Simulation summary

[r²SCAN] TaNb₅N₆ (Amm2): volume = 10.9 Å³ per atom
[GGA-PBEsol] FeRhPdMn (I-4m2): volume = 13.2 Å³ per atom